BLYP gives ilmenite-type manganese metagermanate (#148) a magnetization M of 0.00 μB per atom.